ωB97M-V//r²SCAN+rVV10 gives the reaction O-H* + Ru(cymene)(chd) → O-Ru(cymene)(chd·H)* (Ru(cymene)(chd) = (1,3-cyclohexadiene)(p-cymene)ruthenium) at a full inhibitor layer of (dimethylamino)trimethylsilane (bound by SiMe3(NMe2) + H* → SiC3H9* + C2H7N; 2.8 per nm²) on amorphous SiO2 with 4.1 OH/nm² (1.45 nm² cell) (remark: not checked against measurements; a spectator ligand has slipped on or left its metal; one patch of a glass that a learned potential made; the slab has a lower form) a transition-state energy referenced to the reactants at infinite separation of 2.42 eV, an energy barrier with respect to the adsorbed state of 3.28 eV, a transition-state destabilization by the inhibitor (positive if raised), inhibited minus uninhibited surface at their respective best sites of 3.17 eV and an energy change of reaction from isolated reactants to adsorbed products of 1.24 eV.